Computed values

diffusion of the Si vacancy along the (211) twin boundary in C11b WSi2 by RPBE (remark: not checked against measurements) → ΔE_seg (reference: same defect in bulk WSi2, negative = segregation favored) -0.86 eV